DFT results

| compound | space group | system | method | remark | substitutional energy [eV] |
|---|---|---|---|---|---|
| Mo3Se4 | R-3 | Ag substituting for Mo, 1 in 12 | r²SCAN | - | 1.97 |
| HMnNiO3 | Cmc2_1 | Mn-site Al (Al_Mn), site fraction 1/4 | HSE06 | - | -2.75 |
| TaNb2AlB8 | P6/mmm | C substituting for B (site 2 of 2), 1 in 32 | PBEsol | - | 1.87 |
| NbVMo3 | C2/c | Mo-site W (W_Mo) (next to 7 Mo, 6 Nb and 1 V), site fraction 1/18 | r²SCAN | - | 0.01 |
| LaSnO | P4/nmm | O-site N (N_O), site fraction 1/8 | r²SCAN | - | 4.10 |
| β-MoGe2 | I4/mmm | Ta substituting for Mo, 1 in 9 | PBEsol | - | 0.01 |
| HfPt3Se5Te3 | P3m1 | As substituting for Se (site 4 of 5), 1 in 15 | HSE06+D3(BJ) | - | 0.15 |
| MgHgSi2P4 | I-4 | In substituting for Mg, 1 in 8 | r²SCAN | doubtful | 1.90 |
| γ-TiAl | - | Ti-site Ag (Ag_Ti), site fraction 1/16 | PET-OMat-S (machine-learned potential) | - | 0.98 |
| GaAl2AsSb2 | I-4m2 | Si substituting for Ga, 1 in 5 | PBEsol | - | 1.33 |
| ScIn3S6 | P2_1/m | Sc-site Sn (Sn_Sc), site fraction 1/4 | r²SCAN+rVV10 | - | 4.65 |
| Cd3SSe2 | P31m | Se-site As (As_Se) (site 2 of 2), site fraction 1/12 | MS-B86bl | doubtful: it includes the strain energy of another functional's geometry | 2.15 |